First-principles data

| compound | space group | system | theory | remark | formation energy [eV] |
|---|---|---|---|---|---|
| SnGeSe2 | - | neutral vacant Ge site (site 1 of 2) in a sheet, 32-atom simulation cell, with respect to the elemental phases | PBEsol | doubtful | 1.17 |
| AgBrCl | - | neutral Cl vacancy in a sheet, 36-atom cell, from the pure elements | LDA | doubtful: it includes the strain energy of another functional's geometry | 1.19 |
| Mo4Cr3 | P6/mmm | neutral vacant Mo site (14-fold site), 28-atom cell, Cr-rich growth conditions | PBEsol | - | 2.86 |
| In5Ga3TeSe7 | P3m1 | neutral Te-on-Ga antisite (site 2 of 3), 48-atom cell, from the pure elements | LDA | doubtful: it includes the strain energy of another functional's geometry | 2.12 |
| Ga3P2As | P3m1 | neutral interstitial Ga, 48-atom simulation cell, with respect to the elemental phases | HSE06 | doubtful: it includes the strain energy of another functional's geometry | 3.43 |
| NbTi2Si2C5 | P3m1 | neutral vacant C site (next to 3 Nb and 1 Si), 30-atom simulation cell, with respect to the elemental phases | PBEsol | - | 0.55 |
| MgPtPd4 | Cmmm | neutral B interstitial, 36-atom cell, from the pure elements | HSE06 | doubtful: it includes the strain energy of another functional's geometry | -1.51 |
| In5NP4 | I-4 | neutral N-on-P antisite, 30-atom cell, from the pure elements | PBEsol | - | 1.13 |
| lanthanum scandate (LaScO3) | P-6m2 | neutral Sc-on-La antisite, 45-atom simulation cell, with respect to the elemental phases | optB86b-vdW | doubtful: it includes the strain energy of another functional's geometry | -0.23 |
| TaNbC2 | P-1 | neutral H interstitial, 32-atom simulation cell, with respect to the elemental phases | r2SCAN | - | 1.88 |
| Yb4As3 | I-43d | neutral Xe interstitial, 28-atom cell, As-rich | r2SCAN | - | 7.10 |
| SrLa2P2N6 | P-1 | neutral La vacancy, 33-atom cell, from the pure elements | HSE06 | doubtful: it includes the strain energy of another functional's geometry | 7.60 |
| HfTa2Cr8Al | P3m1 | neutral vacant Cr site (site 1 of 4), 36-atom simulation cell, with respect to the elemental phases | HSE06 | doubtful: it includes the strain energy of another functional's geometry | 2.35 |
| HgGeF6 | R-3 | neutral Li interstitial, 32-atom simulation cell, with respect to the elemental phases | r2SCAN+rVV10 | doubtful: it includes the strain energy of another functional's geometry | -3.14 |
| Mg2Cd2Zn3O7 | R3m | neutral vacant Cd site (site 2 of 2), 42-atom simulation cell, with respect to the elemental phases | OFR2 | doubtful: it includes the strain energy of another functional's geometry | 4.53 |
| Ca2Ag3Ga4Al | P-4m2 | neutral vacant Ag site (5-fold site), 30-atom simulation cell, with respect to the elemental phases | HSE06 | doubtful: it includes the strain energy of another functional's geometry | 0.83 |
| Sc2AsSe | P4/mmm | neutral vacant As site, 32-atom simulation cell, with respect to the elemental phases | PBEsol | - | 3.27 |
| VRh6Ga | P4/mmm | neutral vacant Rh site (next to 2 Ga, 8 Rh and 2 V), 32-atom simulation cell, with respect to the elemental phases | r2SCAN+SOC | - | 2.21 |
| Zn7Se5Te2 | R3m | neutral Li interstitial, 42-atom cell, from the pure elements | r2SCAN | - | 0.62 |
| Ga4As3Sb | I-42m | neutral vacant Ga site, 40-atom simulation cell, with respect to the elemental phases | HSE06 | doubtful: it includes the strain energy of another functional's geometry | 3.65 |
| YSc2Pd4In | R-3m | neutral Sc-on-Y antisite, 32-atom simulation cell, with respect to the elemental phases | MS-PBEl | - | -0.30 |
| LiMoS2 | P-1 | neutral vacant S site (site 2 of 4), 32-atom simulation cell, with respect to the elemental phases | HSE06 | doubtful: it includes the strain energy of another functional's geometry | 4.18 |
| Pt2Pd3 | I4/mmm | neutral vacant Pd site (next to 4 Pd and 8 Pt), 25-atom cell, Pd-rich growth conditions | r2SCAN+SOC | doubtful: it includes the strain energy of another functional's geometry | 1.11 |
| Ta4Ga2N | Pbam | neutral vacant Ta site (15-fold site), 28-atom simulation cell, with respect to the elemental phases | vdW-DF-C09 | doubtful: it includes the strain energy of another functional's geometry | 2.76 |